{"formula": "the reaction Ti(N(CH3)2)3(Cp)* → Ti(N(CH3)2)3* + (Cp)* on Si-terminated C54-TiSi2(111) precovered with 3.3 N(CH3)2 per nm²", "case": "1.82 nm² cell", "xc": "rev-vdW-DF2", "transition-state Ti–C bond length for the bond being broken [angstrom]": 3.21, "ν‡ (magnitude of the imaginary frequency, fixed slab) [cm⁻¹]": 56, "Bader charge on the adsorbate in the transition state (net) [e]": -0.04, "ΔZPE‡ (forward) [eV]": -0.03}
{"formula": "reaction TiCp2* + H* → Ti(Cp)* + CpH* on Si/Ti-terminated Ti5Si3(0001)", "xc": "rev-vdW-DF2", "remark": "the program warned about an electronic state; the saddle is only one stage's, and another may be higher; a much lower path may exist; DFT didn't follow the whole path", "transition-state Ti–C bond length for the bond being broken [angstrom]": 2.53, "dTS(C-H), forming bond [angstrom]": 1.60, "ν‡ (magnitude of the imaginary frequency, fixed slab) [cm⁻¹]": 827, "Bader charge on the adsorbate in the transition state (net) [e]": -0.85, "ΔZPE‡ (forward) [eV]": 0.11}